First-principles data

Formula	Space group	System	Functional	Remark	Result
monoclinic gallium sesquioxide	-	Cd(Ga), charge +1, spin 1, on the Ga site with 6 O at a mean 2.00 Å, about Cs symmetry, nucleus: O with 3 Ga at 1.89 to 2.13 Å and 1 Cd at 2.13 Å, 2.99 Å from the atom with the most spin	HSE06	the sign means little, as η is near 1	¹⁷O nuclear quadrupole coupling e²Qq/h 3.52 MHz; EFG asymmetry parameter η 0.96
amorphous multicomponent oxide with In, Ga and Zn cations in a mole ratio of 1:3:6	-	O atom (bonded to 1 Ga and 3 Zn; 3.01 Å from the defect) at an O vacancy holding one H (charge +1; as H on metal; the missing O was bonded to 4 Zn; nearest metals Zn at 1.8 Å, Zn at 2.1 Å, Zn at 2.7 Å, Zn at 2.8 Å and Ga at 3.5 Å)	r2SCAN	such values missed their lab check; a learned potential made the glass	¹⁷O quadrupole coupling C_Q (eQV_zz/h) 4.14 MHz; EFG asymmetry parameter η 0.33
hafnium diboride	#191	V_Hf–C complex, C coordinated to 3 B, host B in off-lattice positions	r2SCAN	-	Bader charge on C -2.07 e; V_Bader(C) 12.2 Å^3
4H-carborundum	#186	C(Si)-F(C) pair, 4H, q = +2, Cs symmetry	HSE06 at r²SCAN's lattice	-	⟨d(C–C)⟩ over 3 C neighbors of the defect C 1.563 angstrom; mean F–Si distance (defect F to 2 Si neighbours) 1.899 angstrom